DFT results

baddeleyite-type HfO$_{2}$, Sn$_\text{Hf}$–Si$_\text{Hf}$, charge -1, spin 1/2, about C1 symmetry, nucleus: O with 3 Hf at 2.16 to 2.21 Å, 1 Sn at 2.28 Å and 1 O at 2.48 Å, 2.28 Å from the atom with the most spin by DD-PBE0 on HSE06 geometries (remark: this charge is never the stable one) => isotropic hyperfine interaction with the oxygen-17 nucleus -119 MHz, uniaxial hyperfine constant b of the oxygen-17 nucleus (A∥ = a + 2b) -17.4 MHz, ¹⁷O quadrupole coupling constant -1.31 MHz, site spin magnetisation (Voronoi-cell integration) 0.123 electrons
theta-Al$_{2}$O$_{3}$ (C2/m, no. 12), H$_\text{i}$–Hf$_\text{Al}$, charge +1, spin 1/2, on the Al site with 6 O at a mean 1.93 Å, about Cs symmetry, nucleus: O with 4 Al at 1.79 to 2.00 Å, 2.48 Å from the atom with the most spin, mean of 2 alike by PBEsol on HSE06 geometries (remark: this charge is never the stable one) => isotropic hyperfine interaction with the oxygen-17 nucleus -12.7 MHz, uniaxial hyperfine constant b of the oxygen-17 nucleus (A∥ = a + 2b) -1.44 MHz, ¹⁷O quadrupole coupling constant -0.85 MHz, site spin magnetisation (Voronoi-cell integration) 0.010 electrons
monoclinic ZrO2 (P21/c), Cl on O's site next to Nb on Zr's site, charge +1, spin 1/2, on the O site with 3 Zr at a mean 2.09 Å, about C1 symmetry, nucleus: O with 1 Nb at 2.10 Å and 3 Zr at 2.17 to 2.27 Å, 2.1 Å from the atom with the most spin by r²SCAN on HSE06 geometries (remark: in a test radical the isotropic part was over 25% off the all-electron value) => isotropic hyperfine interaction with the oxygen-17 nucleus -4.51 MHz, uniaxial hyperfine constant b of the oxygen-17 nucleus (A∥ = a + 2b) -3.71 MHz
HfZrO4 (Pc), Sb on Hf's site, polar orthorhombic phase, Hf and Zr in alternate (001) planes, charge 0, spin 1/2, about C1 symmetry, nucleus: O with 1 Sb at 2.04 Å, 1 Hf at 2.13 Å and 1 Zr at 2.17 Å, 2.04 Å from the atom with the most spin by r²SCAN on HSE06 geometries (remark: this charge is never the stable one; in a test radical the isotropic part was over 25% off the all-electron value) => isotropic hyperfine interaction with the oxygen-17 nucleus -89.1 MHz, uniaxial hyperfine constant b of the oxygen-17 nucleus (A∥ = a + 2b) -21.0 MHz